We ran r²SCAN on the (210) facet of bytízite (Cu₃SbSe₃) and found that its VBM depth below vacuum is 4.8 eV.
We ran r²SCAN on the scandium titanium nitride ScTi₄N₆ [C2/m] and found that its ρ is 4.63 g/cm³, its decomposition energy ΔEd (compound minus competing phases) is 64 meV/atom, its cohesive energy is 6.46 eV atom⁻¹ and its N(EF) is 0.21 per eV per atom.
When the (001) facet of bismuth vanadium oxide Bi₂₄V₂O₄₁ [P222] is calculated with r²SCAN, the E_surf is 0.6 J m-2.
We ran r²SCAN on the (001) facet of yttrium tantalum nitride Y₄TaN₅ [I4] and found that its E_surf is 1.1 J m-2.
When HfNb5C6 [C2/m] is calculated with r²SCAN, the shear modulus μ is 211 GPa and the elastic modulus (E) is 513 GPa.
When the vanadium sulfide VS₂ [R3m] is calculated with r2SCAN+rVV10 (remark: the magnetic order is undecided), the highest magnetic moment on any atom is 0.91 μ_B, the magnetic polarization J is 0.22 T, the unsigned degree of spin polarisation at EF is 37 % and the lowest energy among non-FM spin configurations, referenced to FM is -1 meV per magnetic atom.
When the potassium lanthanum palladium oxide KLaPdO₃ [C2/m] is calculated with an optimally tuned hybrid (PBE-based), the tuned short-range exact-exchange mixing parameter is 21.0 % and the Wannier spread Ω of the orbital used for tuning is 1.34 Å².
We ran r²SCAN on the (101) surface of GaAl2As3 [Cc] and found that its E_surf is 0.8 J m-2.
In experiments on Al0.5In0.5N (alloy, wurtzite, P63mc), the optical gap is 2.56 eV (film, sputtered on sapphire, degenerate n-type 10^20-10^21 cm-3, Burstein-Moss shifted). When the indium aluminum nitride InAlN₂ [Pmc2₁] is calculated with HSE06, the theoretical bandgap is 2.6 eV.
When Ag₂ZnSnSe₃S [Cm] is calculated with r2SCAN+rVV10, the heat of formation is -0.4 eV atom⁻¹.
We ran r²SCAN on interstitial F in Ni3B [Pnma] and found that its single-atom fluorine binding energy in the host is -1.09 eV, its ΔV_rel(F_i) is 11.8 Å3 and its difference in total cell magnetic moment (with minus without one interstitial F atom) is 1.14 μ_B.
When the strontium palladium arsenide SrPdAs [P6₃/mmc] is calculated with r²SCAN, the shear modulus μ is 31 GPa and the elastic modulus (E) is 82 GPa.